Calculated properties

- HfN [P63/mmc], -0.75% uniaxial strain along [0001]: HISS (remark: doubtful) average electron speed at the Fermi level 8.643 10⁵ m/s
- cubic cobaltous oxide [#225], (110) biaxial strain, ε = -0.8%: GGA-PBEsol (remark: not the ground state) average electron speed at the Fermi level 1.343 10⁵ m/s, spin polarization near the Fermi level -69.77 %, maximum site-projected spin moment 2.383 μ_B, energy difference ΔE with respect to the unstrained lattice -0.634 meV/atom, mean biaxial stress (tension positive) 0.906 GPa [measured: unstrained CoO (rock salt, Fm-3m): ordered moment 3.8 μB (for Co)]
- NiAs-type scandium monotelluride [#194], (10-10) biaxial strain, ε = -1%: r²SCAN (remark: doubtful) average electron speed at the Fermi level 2.963 10⁵ m/s
- ZnBi2 [P-3m1]: HSE average electron speed at the Fermi level 9.051 10⁵ m/s
- intermetallic PtCu3 [#221], (110) biaxial strain, ε = +2%: LDA (remark: doubtful) average electron speed at the Fermi level 5.298 10⁵ m/s
- intermetallic Ti3Sn [#221], (110) biaxial strain, ε = -1.2%: rev-vdW-DF2 (remark: doubtful) average electron speed at the Fermi level 1.884 10⁵ m/s
- hcp Ru [P63/mmc]: r²SCAN (remark: doubtful) average electron speed at the Fermi level 6.686 10⁵ m/s
- copper indium antimonide CuInSb [#107], with the lattice vectors of AgInSb: rev-vdW-DF2 (remark: doubtful) average electron speed at the Fermi level 8.372 10⁵ m/s
- CsCl-type iron monosilicide, -1.5% axial strain in the [001] direction: N12 (remark: doubtful) average electron speed at the Fermi level 1.792 10⁵ m/s
- anti-CdI2-type ditantalum carbide, strained +3.38% in shear between [1-100] and [0001]: r²SCAN average electron speed at the Fermi level 4.579 10⁵ m/s, energy difference ΔE with respect to the unstrained lattice 6.358 meV/atom, shear stress σ_s 4.090 GPa
- B2 MnPd [#221]: GGA-PBEsol (remark: not the ground state; doubtful) average electron speed at the Fermi level 4.860 10⁵ m/s
- uranium trialuminide [#221], +2.25% axial strain in the [001] direction: r²SCAN (remark: not the ground state; doubtful) average electron speed at the Fermi level 3.978 10⁵ m/s
- copper bismuth antimonide CuBiSb [#107], with the lattice vectors of CuInSb: LDA (remark: doubtful) average electron speed at the Fermi level 9.237 10⁵ m/s
- intermetallic AuZn2 [#71], with the lattice vectors of AuAg2: PBEsol+D3+SOC (remark: doubtful) average electron speed at the Fermi level 11.85 10⁵ m/s
- LiBi [P63/mmc]: LDA average electron speed at the Fermi level 6.608 10⁵ m/s, total-energy difference E − E_P4/mmm 180.9 meV/atom
- Si [R-3m]: r²SCAN (remark: doubtful) average electron speed at the Fermi level 15.59 10⁵ m/s
- titanium(IV) carbide [#187], with the lattice vectors of MoC: r²SCAN (remark: doubtful) average electron speed at the Fermi level 2.855 10⁵ m/s
- L12 Ni3Pt [#221]: GGA-PBEsol (remark: doubtful) average electron speed at the Fermi level 2.359 10⁵ m/s
- intermetallic MoAu3 [#166]: HSE average electron speed at the Fermi level 6.511 10⁵ m/s, Voigt–Reuss–Hill shear modulus 27.83 GPa, Hill-averaged Young's modulus 79.37 GPa, elastic stiffness coefficient c11 241.2 GPa, elastic stiffness coefficient c12 204.2 GPa, elastic stiffness coefficient c13 122.1 GPa
- Ga1 In1 N1 Sb1 [#156]: SCAN (remark: doubtful) average electron speed at the Fermi level 4.531 10⁵ m/s
- intermetallic Cu2AuSn [#65], with the lattice vectors of Cu2InSn: LDA (VWN) (remark: doubtful) average electron speed at the Fermi level 8.426 10⁵ m/s
- intermetallic ZrPd [#129], with the lattice vectors of NbPd: rev-vdW-DF2 (remark: doubtful) average electron speed at the Fermi level 3.579 10⁵ m/s
- intermetallic Ag2NiAu [#123], P = 1.5 GPa: HISS+SOC average electron speed at the Fermi level 8.498 10⁵ m/s
- HfPdHg2 [P4/mmm]: MS-PBEl (remark: doubtful) average electron speed at the Fermi level 4.630 10⁵ m/s
- intermetallic SnZn3 [#221]: LDA (remark: doubtful) average electron speed at the Fermi level 13.50 10⁵ m/s
- intermetallic Pd3Al [#65]: GGA-PBEsol (remark: doubtful) average electron speed at the Fermi level 3.895 10⁵ m/s
- B19 VPt, +3.6% [100] uniaxial strain, lateral dimensions fixed: TM average electron speed at the Fermi level 2.994 10⁵ m/s, energy difference ΔE with respect to the unstrained lattice 26.93 meV/atom, tension-positive uniaxial stress 15.59 GPa
- triniobium aluminide [#123]: WC (remark: doubtful) average electron speed at the Fermi level 3.329 10⁵ m/s
- WMoNi2 [P4/mmm]: GGA-PBEsol (remark: doubtful) average electron speed at the Fermi level 3.537 10⁵ m/s
- C1 V2 [#164], (11-20) biaxial strain, ε = -2%: HSE average electron speed at the Fermi level 3.004 10⁵ m/s, energy difference ΔE with respect to the unstrained lattice 13.44 meV/atom, mean biaxial stress (tension positive) -11.14 GPa
- intermetallic AgInBi [#160]: optB88-vdW (remark: doubtful) average electron speed at the Fermi level 9.560 10⁵ m/s
- intermetallic AgAuNiSn [#156], P = 5 GPa: r²SCAN (remark: doubtful) average electron speed at the Fermi level 6.442 10⁵ m/s